First-principles data

Crystal, Symmetry, System, Method, Result
ordered W0.75Mo0.25O3, I4mm, -, GGA-PBEsol, strong-absorption edge at α = 10 × 10⁴ cm⁻¹ 1.890 eV; real refractive index (193 nm) 1.506
CdNb2O6, C2/m, -3.6% biaxial strain parallel to (001), HSE06 hybrid DFT, strong-absorption edge at α = 10 × 10⁴ cm⁻¹ 5.569 eV; reflectance at 589 nm 12.85 %; real refractive index (589 nm) 2.117; extinction coefficient k at 589 nm 0.000; real refractive index (193 nm) 2.961; extinction coefficient k at 193 nm 1.059
ordered Mg2Si0.75Ge0.25O4, Pm, -, r2SCAN meta-GGA, strong-absorption edge at α = 10 × 10⁴ cm⁻¹ 6.063 eV; reflectance at 589 nm 6.336 %; real refractive index (589 nm) 1.673; extinction coefficient k at 589 nm 0.000; real refractive index (193 nm) 1.893
Bi2Ca2SeSr2, I4/mmm, at a pressure of 2 GPa, HSE06 hybrid DFT, strong-absorption edge at α = 10 × 10⁴ cm⁻¹ 1.613 eV; reflectance at 589 nm 36.53 %; real refractive index (589 nm) 3.771; extinction coefficient k at 589 nm 1.002; real refractive index (193 nm) 0.983; extinction coefficient k at 193 nm 1.567